Compound, Symmetry, Theory, Calculated direct QP gap (G₀W₀+SOC) [eV], Calculated G₀W₀+SOC gap difference Eg(direct) − Eg(fundamental) [eV]
bismuth orthoniobate (BiNbO₄), P2/c, G₀W₀@r²SCAN (with r²SCAN's spin-orbit coupling added), 3.34, 0.00